First-principles data

Compound	System	Theory	Result
gaseous SnCl3(hfac)⁺	doublet, cation of: trichloro(hexafluoroacetylacetonato)tin	ωB97X-D3(BJ)	center–ligand internuclear distance R(Sn–Cl) 2.248 angstrom; shortest central atom–ligand distance d(Sn–O) 2.178 angstrom; longest center-to-ligand Sn–O distance 2.660 angstrom; narrowest Cl–Sn–Cl angle 110 °; max. bond angle Cl-Sn-Cl 127 °; smallest ∠(Cl–Sn–O) 76 °
gas-phase conversion of Sn(NH2)Cl to Sn(NH2)2 via protonolysis by NH3 with release of HCl	-	ωB97X-D3(BJ)	Sn–Cl interatomic distance for the bond that reacts in the first reactant 2.37 angstrom; Mayer bond index for the Sn-Cl bond that reacts in the first reactant 0.93; q(Sn) (Hirshfeld, reactant 1) 0.43 e; internuclear distance of the reacting H–N bond in the second reactant 1.01 angstrom; MBO of the reacting H–N bond in reactant 2 1.00